reaction Mo((CH3)3CN)2(N(CH3)2)2* → Mo((CH3)3CN)(N(CH3)2)2* + (CH3)3CN* on Mo(110) precovered with 3.4 C2H5 per nm², 1.75 nm² surface supercell
functional: harmonic transition-state theory on optB88-vdW//rev-vdW-DF2
remark: the same calculation in rev-vdW-DF2 missed its lab check on clean surfaces' barriers; the layer rearranges into a higher form than its reference, and a lower one may exist; may be too fast, as any rise to the separated fragments isn't counted
log10 of the forward rate constant in s⁻¹ (200 °C): 6.5
log10 of the forward rate constant in s⁻¹ (300 °C): 7.8
log10 of the forward rate constant in s⁻¹ (400 °C): 8.6

dissociation of adsorbed SiF₂I₂ into SiF₂I* and I* on Si-terminated t-WSi₂(112) (tetragonal)
functional: harmonic transition-state theory on r²SCAN+rVV10//rev-vdW-DF2
remark: the same calculation in rev-vdW-DF2 missed its lab check on barriers
log10 of the forward rate constant in s⁻¹ (200 °C): 10.0
log10 of the forward rate constant in s⁻¹ (300 °C): 10.4
log10 of the forward rate constant in s⁻¹ (400 °C): 10.7
log10 of the backward rate constant in s⁻¹ (300 °C, per site at unit coverages): -4.2
log10 of the reaction probability per collision from the gas (300 °C): -2.1